- Rh14FeCr [P4/mmm, #123], neutral iron-on-rhodium antisite defect (site 2 of 5), 32-atom supercell, elemental reference states: r2SCAN+rVV10 (remark: doubtful: it includes the strain energy of another functional's geometry) E_f -0.4 eV